DFT results

compound	space group	case	experiment	theory	remark	result
B1 magnesium selenide	-	biaxial ε∥ = -3%, (001) plane	unstrained MgSe (zinc blende, F-43m): band gap 4.05 eV (300 K)	SCAN0	-	calculated band gap 3.64 eV
TiW₂SiC₄	No. 156	-	-	GGA-PBEsol	-	energy of formation 0.22 eV/atom
Au4SnSb	P4/mmm	-	-	PET-OMat-S (machine-learned potential)	-	bulk modulus 92 GPa
Ti₄PAsBiSb	No. 10	-	-	HISS+SOC	-	volume 18.6 Å³/atom
Bi₂RuLiO₆	No. 146	-	-	HSE	not the ground state	volume 12.7 Å³/atom
titanium monosilicide	No. 123	-	-	PET-OMat-S (machine-learned potential)	-	volume 14.5 Å³/atom
Al₆WNbNi₄	No. 12	same cell size and shape as Ti₄NbWAl₆	-	HISS	-	density of states within about 0.4 eV of the Fermi level 0.340 states/eV per atom
SrAg2Te2	P-3m1	-	-	GGA-PBEsol	doubtful	static permittivity 14.7